Meep, on r2SCAN gives rhombohedral Sr$_{2}$LaN$_{2}$ (R-3m) a wire-grid extinction ratio at 365 nm of 11.5 dB and a wire-grid transmittance at 365 nm of 68 %.
DFT (r2SCAN) predicts that rhombohedral Ba$_{3}$Y$_{4}$O$_{9}$ (R32) has a bulk modulus of 110 GPa.
r2SCAN+U predicts that tetragonal Lu$_{2}$BiGa$_{3}$Mo$_{2}$O$_{12}$ (I4$_{1}$/acd) (temperature: 300) (remark: without scattering by spins) has a lattice thermal conductivity in its best direction at 300 K by the Boltzmann equation in r2SCAN+U of 3.51 W/(m K), a mean lattice thermal conductivity with one isotope of each element at 300 K by the Boltzmann equation in r2SCAN+U of 3.35 W/(m K), a lattice thermal conductivity along a at 300 K by the Boltzmann equation in r2SCAN+U of 3.27 W/(m K), a lattice thermal conductivity along b at 300 K by the Boltzmann equation in r2SCAN+U of 3.27 W/(m K) and a lattice thermal conductivity along c at 300 K by the Boltzmann equation in r2SCAN+U of 3.51 W/(m K).
r2SCAN+D4 gives trigonal AlSi$_{2}$S (P-3m1) a bulk modulus of 47 GPa.
r2SCAN, from the Fermi surface gives orthorhombic PtSi$_{2}$ (Cmce) a mean plasma frequency of 4.52 eV.
DFT (r2SCAN) gives Ag2AlBTe4 (I-4) a bulk modulus of 54 GPa.
strained cells' levels (r2SCAN, without spin-orbit coupling) predicts that tetragonal CuGaSi$_{2}$As$_{4}$ (I-42m) (temperature: 600, bands: hse06, carriers: holes, doping: 19) has a holes' deformation potential of 1.9 eV.
hybrid DFT (HSE06) predicts that hexagonal BaO (P6$_{3}$/mmc) has a calculated least direct gap of 3.48 eV. When BaO (NaCl type, Fm-3m) is measured, the smallest direct gap is 3.98 eV (single crystal, 2 K, direct gap at X point).
DFT (r2SCAN) gives a tetragonal Pr$_{2}$Fe$_{2}$O$_{3}$Te$_{2}$(105) slab (I4/mmm) a surface energy of 0.60 J/m2.
DFT (r2SCAN) predicts that CdTi2O5 (Cmcm) has a density of 4.81 g/cm³, an energy above competing phases of 50 meV/atom and a cohesive energy of 5.87 eV/atom.
DFT (r2SCAN) gives tetragonal Bi$_{4}$Ta$_{6}$Nb$_{12}$O$_{13}$ (P4/mmm) a formation energy of -1.59 eV/atom.
DFT (r2SCAN) gives orthorhombic Sc$_{3}$Ir (Cmcm) a spin polarisation of the current, negative for the minority spin of 0.00 %, a lowest plasma frequency of any direction of 1.72 eV, a highest plasma frequency of any direction of 3.31 eV, a resistivity times mean free path of 19.0 10⁻¹⁶ Ω m², a resistivity times mean free path, along the best axis of 11.7 10⁻¹⁶ Ω m² and a resistivity times mean free path, along the worst axis of 41.1 10⁻¹⁶ Ω m².